ScGaAl2As4 [P4/mmm] by HSE → calculated band gap 0.0 eV